{"formula": "rhombohedral BiScTe₃", "sg": "R3m", "case": "Sc-site Zr (ZrSc), in the growth regime where the defect forms most readily", "xc": "r2SCAN+rVV10 with HSE06 band edges", "E_f(q = +1, E_F = E_VBM) [eV]": -0.13, "E_f(q = 0, E_F = E_VBM) [eV]": 0.73, "E_f(q = -3, E_F = E_VBM) [eV]": 4.89}